DFT (r2SCAN) gives Ga₆Pd₄Y (P6̄m2, hexagonal) an absorption cross section per particle volume (C_abs/V) for a small sphere immersed in water, 400 to 700 nm of 20 μm²/μm³ and an absorption cross section per particle volume (C_abs/V) for a small sphere immersed in water, 700 to 1350 nm of 3.4 μm²/μm³. DFT (r2SCAN) gives AlGa₉Sc₂ (P4/mmm, tetragonal) an absorption cross section per particle volume (C_abs/V) for a small sphere immersed in water, 400 to 700 nm of 7.2 μm²/μm³ and an absorption cross section per particle volume (C_abs/V) for a small sphere immersed in water, 700 to 1350 nm of 1.9 μm²/μm³. DFT (r2SCAN) predicts that MgScTl₂ (P4/mmm, tetragonal) has an absorption cross section per particle volume (C_abs/V) for a small sphere immersed in water, 400 to 700 nm of 16 μm²/μm³ and an absorption cross section per particle volume (C_abs/V) for a small sphere immersed in water, 700 to 1350 nm of 3.2 μm²/μm³. DFT (r2SCAN) predicts that Ba₃Pd₂Zn₄ (C2/m, monoclinic) has an absorption cross section per particle volume (C_abs/V) for a small sphere immersed in water, 400 to 700 nm of 28 μm²/μm³ and an absorption cross section per particle volume (C_abs/V) for a small sphere immersed in water, 700 to 1350 nm of 6.2 μm²/μm³. DFT (r2SCAN) predicts that B₆LaMo₂ (Immm, orthorhombic) has an absorption cross section per particle volume (C_abs/V) for a small sphere immersed in water, 400 to 700 nm of 18 μm²/μm³ and an absorption cross section per particle volume (C_abs/V) for a small sphere immersed in water, 700 to 1350 nm of 5.0 μm²/μm³. DFT (r2SCAN) predicts that Li₂P₂Pt (P4/mbm, tetragonal) has an absorption cross section per particle volume (C_abs/V) for a small sphere immersed in water, 400 to 700 nm of 6.1 μm²/μm³ and an absorption cross section per particle volume (C_abs/V) for a small sphere immersed in water, 700 to 1350 nm of 12 μm²/μm³. DFT (r2SCAN) gives MgRh₉V₂ (P4/mmm, tetragonal) an absorption cross section per particle volume (C_abs/V) for a small sphere immersed in water, 400 to 700 nm of 6.5 μm²/μm³ and an absorption cross section per particle volume (C_abs/V) for a small sphere immersed in water, 700 to 1350 nm of 2.0 μm²/μm³. DFT (r2SCAN) gives In₅Ir₂Y (Immm, orthorhombic) an absorption cross section per particle volume (C_abs/V) for a small sphere immersed in water, 400 to 700 nm of 14 μm²/μm³ and an absorption cross section per particle volume (C_abs/V) for a small sphere immersed in water, 700 to 1350 nm of 6.1 μm²/μm³.